We ran GGA-PBEsol on Sn3SiO8 (space group #47) (in the Sn3GeO8 lattice) and found that its calculated lowest direct band-gap energy E_dir is 0.686 eV. We ran GW (G0W0 from LDA) on t-HfO2 and found that its calculated lowest direct band-gap energy E_dir is 6.528 eV. Experiment gives HfO2 (phase not stated) a smallest direct gap of 5.9 eV. When TiGe2N4 (space group #160) (in the SnGe2N4 lattice) is calculated with GGA-PBE, the calculated lowest direct band-gap energy E_dir is 1.046 eV. We ran GW (G0W0 from PBE) on GeSi3O8 (space group #65) (+3.38% [010]/[001] shear strain) and found that its calculated lowest direct band-gap energy E_dir is 6.603 eV. We ran AM05 on ReO3-type ScF3 and found that its calculated lowest direct band-gap energy E_dir is 6.687 eV. When wurtzite GaN (space group #186) (+2% biaxial strain parallel to (0001), zero out-of-plane strain) is calculated with PBE0@PBE, the calculated lowest direct band-gap energy E_dir is 3.521 eV. Experiment gives unstrained GaN (wurtzite, P63mc) a band gap of 3.42 eV. We ran RPBE on InGa3Al2N6 (space group Cm) and found that its calculated lowest direct band-gap energy E_dir is 1.959 eV. When marcasite-type OsP2 is calculated with r²SCAN, the calculated lowest direct band-gap energy E_dir is 1.192 eV. When an ultrathin sheet of InGaTe2 is calculated with revTPSS, the calculated lowest direct band-gap energy E_dir is 1.592 eV. When Cd4SSeTe2 (space group Pm) (+1% uniaxial strain along [010], other dimensions held) is calculated with HSE06, the calculated lowest direct band-gap energy E_dir is 0.668 eV. When CsSrCl3 (space group #8) (+1.5% strain applied along the [100] axis) is calculated with GW (G0W0 from PBE), the calculated lowest direct band-gap energy E_dir is 7.750 eV. When WMoSe3Te (space group #156) (-2.25% strain along [11-20], no Poisson relaxation) is calculated with PBE0, the calculated lowest direct band-gap energy E_dir is 2.013 eV. We ran B3LYP on MgGeSi2O6 (space group R3) and found that its calculated lowest direct band-gap energy E_dir is 5.252 eV. When Mg3HgO4 (space group #65) is calculated with GGA-PBE, the calculated lowest direct band-gap energy E_dir is 1.046 eV. When Li2FeO3 (space group #36) ((100) in-plane biaxial strain of -2%) is calculated with r²SCAN (remark: doubtful: the cells may differ in a second way, such as a distortion that only some of them made, so their differences needn't come from the stated change), the calculated lowest direct band-gap energy E_dir is 0.586 eV. When NaCl-type LiI is calculated with GW (G0W0 from PBE), the calculated lowest direct band-gap energy E_dir is 6.292 eV. Measurements on it find a band gap of 5.9 eV. We ran HSE06@PBE on Na3BiSbCl9 (space group P3m1) and found that its calculated lowest direct band-gap energy E_dir is 3.527 eV. We ran PBE0@PBE on HfSiO4 (space group #216) and found that its calculated lowest direct band-gap energy E_dir is 7.148 eV. We ran RPBE on SnGe3SeSTe2 (space group #6) and found that its calculated lowest direct band-gap energy E_dir is 0.833 eV. We ran mBJ on SrAl2HfO6 (space group #155) and found that its calculated lowest direct band-gap energy E_dir is 5.203 eV. We ran r²SCAN on PbZrO2Se (space group P4/mmm) and found that its calculated lowest direct band-gap energy E_dir is 1.468 eV. When BaSrZr2O6 (space group #38) (-1.5% biaxial strain parallel to (001), zero out-of-plane strain) is calculated with GGA-PBE, the calculated lowest direct band-gap energy E_dir is 3.545 eV. When K2SeBr6 (space group #225) (external pressure of 2 GPa) is calculated with SCAN, the calculated lowest direct band-gap energy E_dir is 2.026 eV. We ran HSE06 on In2SeS (space group #187) and found that its calculated lowest direct band-gap energy E_dir is 1.242 eV.